Computed values

orthorhombic Zr3Te [Amm2] was studied in r²SCAN (remark: the magnetic order is undecided), where its max. atomic moment equals 0.31 μB, its magnetisation μ_0M equals 0.00 T, its absolute value of the spin polarization at E_F equals 0.00 % and its E(lowest non-FM order) − E(FM) equals -3 meV per magnetic atom.

Mn3CoNi2 [P4/mmm] was studied in r²SCAN, where its max. atomic moment equals 3.67 μB, its magnetisation μ_0M equals 2.24 T, its absolute value of the spin polarization at E_F equals 91 % and its E(lowest non-FM order) − E(FM) equals 121 meV per magnetic atom.